Formula, Symmetry, Case, Functional, Remark, Lowest phonon resonance frequency (sharp or broad resonance) in the scattering phase shifts [THz]
BN, F-43m, "interstitial F, charge +1", r²SCAN + T-matrix, not checked against measurements; the defect's scattering is probably a little low; a charged defect's resonance can depend on the cell's size, 4.3
alpha-Al2O3, R-3c, "Sc on Al's site, charge -1, 1 unpaired electron", r²SCAN + T-matrix, not checked against measurements; the defect's scattering is probably a little low; a charged defect's resonance can depend on the cell's size; leaves out scattering by the defect's spin or reorientation, 5.8
IGZO, No. 160, "Nb_Ga, ordered model, q = +2", PBEsol (partly with r²SCAN force constants) + T-matrix, "not checked against measurements; the defect's scattering is probably a little low; a charged defect's resonance can depend on the cell's size; the real, disordered material conducts heat much less well", 2.9
germanium, -, "Cr_i, +1 charge state with 5 unpaired e⁻", HSE06 (partly with r²SCAN force constants) + T-matrix, not checked against measurements; leaves out scattering by the defect's spin or reorientation, 3.8
4H-carborundum, -, "Cr_Si, 4H, Si(h) site, neutral charge state, 2 unpaired electrons", r²SCAN + T-matrix, not checked against measurements; leaves out scattering by the defect's spin or reorientation, 7.1
beta-gallium sesquioxide, -, "Y_Ga, Ga_oct site, q = 0", PBEsol (partly with r²SCAN force constants) + T-matrix, not checked against measurements, 2.4
zinc-blende BP, F-43m, "As on B's site, neutral", PBEsol (partly with r²SCAN force constants) + T-matrix, "not checked against measurements; rough, as its electronic state depends on the k-points", 3.3
zinc-blende GeSi, F-43m, "Pd on Ge's site, ordered model, neutral", r²SCAN + T-matrix, "not checked against measurements; rough, as its electronic state depends on the k-points; the real, disordered material conducts heat much less well; rough, as an atom is too loosely held to be harmonic", 0.79
carbon, No. 227, "Si_i, defect charge -1, spin magnetic moment 1 μ_B", r²SCAN + T-matrix, not checked against measurements; leaves out scattering by the defect's spin or reorientation, 8.3
α-beryllium monoxide, -, "H_O, charge state +1", HSE06 (partly with r²SCAN force constants) + T-matrix, not checked against measurements; the defect's scattering is probably a little low; a charged defect's resonance can depend on the cell's size, 6.2
monoclinic hafnium(IV) oxide, No. 14, "Mn_Hf, -2 charge state with 5 unpaired e⁻", PBEsol (partly with r²SCAN force constants) + T-matrix, not checked against measurements; the defect's scattering is probably a little low; a charged defect's resonance can depend on the cell's size; leaves out scattering by the defect's spin or reorientation; the host's anharmonic force constants fit less well than usual, 7.3
aluminium arsenide, -, "O_i, charge state -2", HSE06 (partly with r²SCAN force constants) + T-matrix, not checked against measurements; the defect's scattering is probably a little low; a charged defect's resonance can depend on the cell's size, 3.7
gallium monoarsenide, -, "Pt_Ga, charge state +1", r²SCAN + T-matrix, "not checked against measurements; the defect's scattering is probably a little low; a charged defect's resonance can depend on the cell's size; rough, as its electronic state depends on the k-points; rough, as its distortion may be an artifact of one k-point; sensitive to a small gap between the defect's levels", 0.93
gallium(III) antimonide, -, "C_Sb, charge state -1", r²SCAN + T-matrix, not checked against measurements; the defect's scattering is probably a little low; a charged defect's resonance can depend on the cell's size, 2.6
zinc monoxide, -, "Au_Zn, relaxed off-site Au configuration, +1 charge state", r²SCAN + T-matrix, not checked against measurements; the defect's scattering is probably a little low; a charged defect's resonance can depend on the cell's size; sensitive to a small gap between the defect's levels, 1.9
elemental silicon, -, "N_Si, neutral defect with 1 unpaired electron, nitrogen relaxed off-center", r²SCAN + T-matrix, not checked against measurements; leaves out scattering by the defect's spin or reorientation, 7.0